Relaxed structures from a DFT study of the etch step SF6(g) → F (on 1 Si) + SF5 (on 1 N and 1 Si) (SF6 breaking its S-F bond) on bare β-Si3N4(0001)

They can include metastable forms, forms that only their symmetry keeps from distorting, and reference structures, such as a clean host or a free molecule. Many lattices were held, and may come from another functional. Learned potentials proposed many of the starting structures, and made any amorphous part.

A slab (6 F, 18 H, 60 N, 1 S and 45 Si atoms), relaxed in r2SCAN+rVV10 with the first 60 atoms held:
130
Lattice="13.1581 0 0 -6.5791 11.3953 0 0 0 25" pbc="T T F"
H 10.907 0.976 6
H 6.859 1.361 6
H 1.971 1.461 6
H 4.328 4.775 6
H 0.28 5.159 6
H 8.55 5.26 6
H -2.251 8.573 6
H 6.859 8.958 6
H 1.971 9.058 6
H 4.546 1.866 6.36
H -0.657 2.727 6.36
H 9.269 3.005 6.359
H -2.033 5.664 6.36
H 5.922 6.525 6.36
H 2.689 6.803 6.359
H 4.546 9.463 6.36
H -0.657 10.323 6.36
H -3.89 10.602 6.359
N 8.772 0 7.197
Si 10.487 0.212 7.197
Si 7.731 1.379 7.197
Si 1.52 2.207 7.197
N -0.203 2.392 7.197
N 4.609 2.426 7.197
N 8.752 2.779 7.197
N 2.193 3.798 7.197
Si 3.908 4.011 7.197
Si 1.152 5.177 7.197
Si 8.099 6.006 7.197
N -1.97 6.225 7.197
N 6.376 6.191 7.197
N 2.173 6.577 7.197
N -4.386 7.597 7.197
Si -2.672 7.809 7.197
Si 7.731 8.975 7.197
Si 1.52 9.804 7.197
N -0.203 9.989 7.197
N 4.609 10.023 7.197
N -4.406 10.375 7.197
N 4.386 0 8.649
N 10.985 1.02 8.649
N 1.97 1.372 8.649
N 6.783 1.406 8.649
Si 5.059 1.591 8.649
Si -1.152 2.42 8.649
Si 9.251 3.586 8.649
N -2.193 3.799 8.649
N 4.406 4.818 8.649
N 0.203 5.205 8.649
N 8.549 5.171 8.649
Si -1.52 5.389 8.649
Si 5.427 6.218 8.649
Si 2.672 7.384 8.649
N 4.386 7.597 8.649
N -2.173 8.617 8.649
N 1.97 8.969 8.649
N 6.782 9.003 8.649
Si 5.059 9.188 8.649
Si -1.152 10.017 8.649
Si -3.908 11.183 8.649
N 8.773 0.001 10.115
Si 10.502 0.185 10.071
Si 7.748 1.405 10.07
Si 1.487 2.21 10.07
N -0.236 2.356 10.115
N 4.654 2.418 10.112
N 8.735 2.824 10.115
N 2.186 3.799 10.117
Si 3.916 3.985 10.069
Si 1.16 5.209 10.093
Si 8.064 6.005 10.071
N -1.927 6.216 10.111
N 6.345 6.158 10.113
N 2.156 6.622 10.114
N 8.771 7.596 10.12
Si -2.658 7.781 10.068
Si 7.747 9.004 10.071
Si 1.49 9.804 10.071
N -0.234 9.952 10.115
N 4.655 10.016 10.113
N -4.419 10.42 10.114
N 10.897 1.028 11.547
N 6.82 1.321 11.543
N 2.024 1.442 11.54
N 4.319 4.83 11.536
N 8.59 5.24 11.548
N -2.267 8.634 11.538
N 6.813 8.93 11.542
N 2.03 9.04 11.54
N 4.389 0.002 11.592
Si 5.086 1.582 11.635
Si -1.175 2.405 11.638
Si 9.246 3.615 11.638
N 10.961 3.797 11.592
N 0.232 5.138 11.572
Si -1.501 5.377 11.631
Si 5.397 6.203 11.633
Si 2.67 7.4 11.642
N 4.386 7.597 11.584
Si 5.078 9.172 11.632
Si -1.175 10.003 11.636
Si -3.906 11.215 11.634
Si 7.96 1.464 12.788
Si 1.339 2.373 12.78
Si 3.866 3.767 12.773
Si 7.893 6.163 12.788
Si -2.741 7.581 12.773
Si -5.215 9.079 12.791
Si 1.329 9.947 12.785
Si 3.868 11.359 12.787
Si 1.318 5.286 12.886
N -0.242 2.371 13.038
N 4.661 2.402 13.037
N 8.762 2.825 13.045
N -1.989 6.194 13.023
N 6.315 6.175 13.045
N 2.154 6.648 13.039
N -0.251 9.956 13.044
N 4.649 9.986 13.044
N -4.394 10.429 13.042
N 2.205 3.803 13.24
N 8.748 7.608 13.26
N 2.19 11.389 13.258
F 0.163 5.094 14.4
F 0.026 7.158 15.381
F -1.409 5.588 15.938
F 1.685 5.829 15.947
S 0.131 5.742 16.006
F 0.248 4.266 16.498
F 0.089 6.293 17.454

A slab (6 F, 18 H, 60 N, 1 S and 45 Si atoms), relaxed in r2SCAN+rVV10 with the first 60 atoms held:
130
Lattice="13.1581 0 0 -6.5791 11.3953 0 0 0 25" pbc="T T F"
H 10.907 0.976 6
H 6.859 1.361 6
H 1.971 1.461 6
H 4.328 4.775 6
H 0.28 5.159 6
H 8.55 5.26 6
H -2.251 8.573 6
H 6.859 8.958 6
H 1.971 9.058 6
H 4.546 1.866 6.36
H -0.657 2.727 6.36
H 9.269 3.005 6.359
H -2.033 5.664 6.36
H 5.922 6.525 6.36
H 2.689 6.803 6.359
H 4.546 9.463 6.36
H -0.657 10.323 6.36
H -3.89 10.602 6.359
N 8.772 0 7.197
Si 10.487 0.212 7.197
Si 7.731 1.379 7.197
Si 1.52 2.207 7.197
N -0.203 2.392 7.197
N 4.609 2.426 7.197
N 8.752 2.779 7.197
N 2.193 3.798 7.197
Si 3.908 4.011 7.197
Si 1.152 5.177 7.197
Si 8.099 6.006 7.197
N -1.97 6.225 7.197
N 6.376 6.191 7.197
N 2.173 6.577 7.197
N -4.386 7.597 7.197
Si -2.672 7.809 7.197
Si 7.731 8.975 7.197
Si 1.52 9.804 7.197
N -0.203 9.989 7.197
N 4.609 10.023 7.197
N -4.406 10.375 7.197
N 4.386 0 8.649
N 10.985 1.02 8.649
N 1.97 1.372 8.649
N 6.783 1.406 8.649
Si 5.059 1.591 8.649
Si -1.152 2.42 8.649
Si 9.251 3.586 8.649
N -2.193 3.799 8.649
N 4.406 4.818 8.649
N 0.203 5.205 8.649
N 8.549 5.171 8.649
Si -1.52 5.389 8.649
Si 5.427 6.218 8.649
Si 2.672 7.384 8.649
N 4.386 7.597 8.649
N -2.173 8.617 8.649
N 1.97 8.969 8.649
N 6.782 9.003 8.649
Si 5.059 9.188 8.649
Si -1.152 10.017 8.649
Si -3.908 11.183 8.649
N 8.78 0.009 10.116
Si 10.514 0.182 10.099
Si 7.748 1.402 10.071
Si 1.506 2.2 10.103
N -0.223 2.371 10.143
N 4.644 2.413 10.109
N 8.743 2.822 10.112
N 2.199 3.79 10.116
Si 3.926 3.983 10.066
Si 1.172 5.193 10.066
Si 8.068 6.009 10.068
N -1.924 6.215 10.112
N 6.35 6.159 10.107
N 2.149 6.615 10.109
N -4.385 7.595 10.115
Si -2.659 7.785 10.07
Si 7.739 8.996 10.073
Si 1.493 9.813 10.069
N -0.233 9.958 10.109
N 4.656 10.015 10.108
N -4.424 10.412 10.104
N 6.81 1.328 11.536
N 4.328 4.847 11.519
N 0.232 5.085 11.543
N 8.603 5.24 11.538
N -2.26 8.622 11.54
N 6.799 8.898 11.532
N 2.019 9.04 11.53
N 4.38 -0.001 11.584
N 10.94 1.021 11.571
N 1.953 1.399 11.577
Si 5.082 1.576 11.626
Si -1.221 2.411 11.576
Si 9.226 3.61 11.634
N -2.193 3.804 11.611
Si -1.492 5.396 11.628
Si 5.402 6.223 11.62
Si 2.668 7.425 11.626
N 4.378 7.6 11.574
Si 5.059 9.188 11.644
Si -1.174 10 11.635
Si -3.909 11.173 11.628
Si 1.413 5.271 12.746
Si 7.957 1.446 12.784
Si 3.892 3.813 12.776
Si 7.895 6.137 12.791
Si -2.722 7.572 12.788
Si 7.926 9.025 12.786
Si 1.33 9.967 12.771
Si 10.521 0.055 12.966
Si 1.637 2.176 13.047
N 4.625 2.411 13.009
N 8.722 2.835 13.027
N -1.928 6.201 13.036
N 6.315 6.162 13.034
N 2.171 6.646 13.03
N -0.251 9.952 13.032
N 4.677 10.017 13.023
N -4.366 10.345 13.011
N -0.173 2.315 13.152
N 2.21 3.825 13.2
N 2.181 11.385 13.219
N 8.76 7.566 13.261
F 10.874 1.081 14.226
F 2.166 1.438 14.32
F -1.796 3.559 14.26
S -0.766 2.463 14.664
F -0.06 1.159 15.18
F 0.267 3.435 15.292
F 11.565 2.38 16.015

A slab (6 F, 18 H, 60 N, 1 S and 45 Si atoms), relaxed in r2SCAN+rVV10 with the first 60 atoms held:
130
Lattice="13.1581 0 0 -6.5791 11.3953 0 0 0 25" pbc="T T F"
H 10.907 0.976 6
H 6.859 1.361 6
H 1.971 1.461 6
H 4.328 4.775 6
H 0.28 5.159 6
H 8.55 5.26 6
H -2.251 8.573 6
H 6.859 8.958 6
H 1.971 9.058 6
H 4.546 1.866 6.36
H -0.657 2.727 6.36
H 9.269 3.005 6.359
H -2.033 5.664 6.36
H 5.922 6.525 6.36
H 2.689 6.803 6.359
H 4.546 9.463 6.36
H -0.657 10.323 6.36
H -3.89 10.602 6.359
N 8.772 0 7.197
Si 10.487 0.212 7.197
Si 7.731 1.379 7.197
Si 1.52 2.207 7.197
N -0.203 2.392 7.197
N 4.609 2.426 7.197
N 8.752 2.779 7.197
N 2.193 3.798 7.197
Si 3.908 4.011 7.197
Si 1.152 5.177 7.197
Si 8.099 6.006 7.197
N -1.97 6.225 7.197
N 6.376 6.191 7.197
N 2.173 6.577 7.197
N -4.386 7.597 7.197
Si -2.672 7.809 7.197
Si 7.731 8.975 7.197
Si 1.52 9.804 7.197
N -0.203 9.989 7.197
N 4.609 10.023 7.197
N -4.406 10.375 7.197
N 4.386 0 8.649
N 10.985 1.02 8.649
N 1.97 1.372 8.649
N 6.783 1.406 8.649
Si 5.059 1.591 8.649
Si -1.152 2.42 8.649
Si 9.251 3.586 8.649
N -2.193 3.799 8.649
N 4.406 4.818 8.649
N 0.203 5.205 8.649
N 8.549 5.171 8.649
Si -1.52 5.389 8.649
Si 5.427 6.218 8.649
Si 2.672 7.384 8.649
N 4.386 7.597 8.649
N -2.173 8.617 8.649
N 1.97 8.969 8.649
N 6.782 9.003 8.649
Si 5.059 9.188 8.649
Si -1.152 10.017 8.649
Si -3.908 11.183 8.649
N 8.772 0 10.117
Si 10.503 0.184 10.073
Si 7.748 1.406 10.073
Si 1.487 2.207 10.073
N -0.235 2.356 10.113
N 4.657 2.417 10.114
N 8.736 2.824 10.114
N 2.193 3.798 10.118
Si 3.923 3.982 10.073
Si 1.168 5.205 10.073
Si 8.066 6.007 10.073
N -1.922 6.216 10.114
N 6.344 6.154 10.114
N 2.157 6.622 10.114
N -4.386 7.597 10.118
Si -2.655 7.781 10.073
Si 7.747 9.004 10.073
Si 1.487 9.805 10.073
N -0.235 9.952 10.113
N 4.657 10.014 10.114
N -4.421 10.421 10.112
N 10.898 1.029 11.546
N 6.819 1.327 11.547
N 2.02 1.441 11.548
N 4.318 4.825 11.547
N 0.239 5.126 11.547
N 8.599 5.242 11.547
N -2.258 8.624 11.547
N 6.818 8.923 11.547
N 2.021 9.04 11.547
N 4.388 0 11.582
Si 5.086 1.576 11.636
Si -1.178 2.407 11.634
Si 9.249 3.616 11.636
N -2.195 3.8 11.583
Si -1.495 5.376 11.636
Si 5.401 6.202 11.636
Si 2.671 7.413 11.636
N 4.386 7.596 11.586
Si 5.085 9.173 11.636
Si -1.176 10.001 11.636
Si -3.905 11.211 11.633
Si 7.961 1.469 12.792
Si 1.325 2.361 12.792
Si 3.87 3.764 12.792
Si 1.381 5.265 12.792
Si 7.904 6.159 12.793
Si -2.709 7.565 12.793
Si -5.196 9.064 12.791
Si 1.328 9.958 12.793
Si 3.872 11.365 12.792
N -0.255 2.381 13.037
N 4.645 2.388 13.041
N 8.766 2.829 13.041
N -1.935 6.188 13.042
N 6.325 6.176 13.042
N 2.186 6.625 13.04
N -0.252 9.976 13.041
N 4.644 9.987 13.039
N -4.384 10.418 13.034
N 8.773 0.001 13.259
N 2.192 3.796 13.261
N 8.771 7.595 13.262
F 1.238 0.714 15.444
F 12.175 0.649 15.63
F 6.758 10.146 15.563
S 0.219 0.052 16.452
F 0.259 1.352 17.336
F -5.155 10.85 17.266
F 5.785 10.789 17.458

A slab (6 F, 18 H, 60 N, 1 S and 45 Si atoms), relaxed in r2SCAN+rVV10 with the first 60 atoms held:
130
Lattice="13.1581 0 0 -6.5791 11.3953 0 0 0 25" pbc="T T F"
H 10.907 0.976 6
H 6.859 1.361 6
H 1.971 1.461 6
H 4.328 4.775 6
H 0.28 5.159 6
H 8.55 5.26 6
H -2.251 8.573 6
H 6.859 8.958 6
H 1.971 9.058 6
H 4.546 1.866 6.36
H -0.657 2.727 6.36
H 9.269 3.005 6.359
H -2.033 5.664 6.36
H 5.922 6.525 6.36
H 2.689 6.803 6.359
H 4.546 9.463 6.36
H -0.657 10.323 6.36
H -3.89 10.602 6.359
N 8.772 0 7.197
Si 10.487 0.212 7.197
Si 7.731 1.379 7.197
Si 1.52 2.207 7.197
N -0.203 2.392 7.197
N 4.609 2.426 7.197
N 8.752 2.779 7.197
N 2.193 3.798 7.197
Si 3.908 4.011 7.197
Si 1.152 5.177 7.197
Si 8.099 6.006 7.197
N -1.97 6.225 7.197
N 6.376 6.191 7.197
N 2.173 6.577 7.197
N -4.386 7.597 7.197
Si -2.672 7.809 7.197
Si 7.731 8.975 7.197
Si 1.52 9.804 7.197
N -0.203 9.989 7.197
N 4.609 10.023 7.197
N -4.406 10.375 7.197
N 4.386 0 8.649
N 10.985 1.02 8.649
N 1.97 1.372 8.649
N 6.783 1.406 8.649
Si 5.059 1.591 8.649
Si -1.152 2.42 8.649
Si 9.251 3.586 8.649
N -2.193 3.799 8.649
N 4.406 4.818 8.649
N 0.203 5.205 8.649
N 8.549 5.171 8.649
Si -1.52 5.389 8.649
Si 5.427 6.218 8.649
Si 2.672 7.384 8.649
N 4.386 7.597 8.649
N -2.173 8.617 8.649
N 1.97 8.969 8.649
N 6.782 9.003 8.649
Si 5.059 9.188 8.649
Si -1.152 10.017 8.649
Si -3.908 11.183 8.649
N 8.772 0 10.117
Si 10.503 0.184 10.073
Si 7.748 1.407 10.073
Si 1.487 2.208 10.073
N -0.235 2.356 10.113
N 4.656 2.417 10.114
N 8.737 2.824 10.114
N 2.193 3.798 10.117
Si 3.923 3.982 10.072
Si 1.168 5.205 10.073
Si 8.066 6.006 10.073
N -1.922 6.216 10.114
N 6.344 6.154 10.114
N 2.157 6.622 10.113
N -4.386 7.597 10.118
Si -2.656 7.781 10.073
Si 7.747 9.004 10.073
Si 1.487 9.805 10.073
N -0.235 9.952 10.114
N 4.657 10.014 10.113
N -4.421 10.421 10.113
N 10.899 1.029 11.546
N 6.818 1.328 11.546
N 2.021 1.442 11.546
N 4.32 4.826 11.547
N 0.239 5.125 11.546
N 8.599 5.242 11.547
N -2.259 8.625 11.547
N 6.818 8.925 11.548
N 2.02 9.039 11.547
N 4.387 0 11.583
Si 5.085 1.576 11.635
Si -1.177 2.406 11.635
Si 9.25 3.615 11.636
N -2.194 3.799 11.584
Si -1.494 5.375 11.636
Si 5.402 6.203 11.636
Si 2.671 7.413 11.635
N 4.386 7.596 11.583
Si 5.084 9.172 11.635
Si -1.177 10.001 11.636
Si -3.907 11.212 11.635
Si 7.959 1.469 12.793
Si 1.328 2.361 12.792
Si 3.871 3.766 12.792
Si 1.382 5.266 12.792
Si 7.905 6.16 12.792
Si -2.708 7.565 12.792
Si -5.196 9.065 12.793
Si 1.327 9.956 12.794
Si 3.868 11.364 12.791
N -0.252 2.383 13.039
N 4.644 2.388 13.04
N 8.767 2.827 13.04
N -1.934 6.188 13.041
N 6.326 6.179 13.041
N 2.187 6.626 13.04
N -0.253 9.975 13.041
N 4.636 9.983 13.037
N -4.389 10.423 13.039
N 8.77 0 13.258
N 2.194 3.798 13.26
N -4.385 7.596 13.26
F 6.52 11.385 15.126
F 5.609 9.71 16.275
F -5.362 10.094 16.415
S 6.496 10.956 16.639
F 11.774 0.422 16.86
F 0.807 0.809 17.002
F 6.475 10.534 18.154
